crystal	system	theory	remark	reaction energy (from the separated reactants to the adsorbed products) [eV]
bare Ru(0001)	reaction [C3H8N]* + HfCl4 → Cl* + [C3H8N]HfCl3* at a full inhibitor layer of trimethylamine (bound by NMe3 → C3H8N* + ½ H2; 3.2 per nm²), 1.57 nm² cell	r2SCAN+rVV10	not checked against measurements	-1.44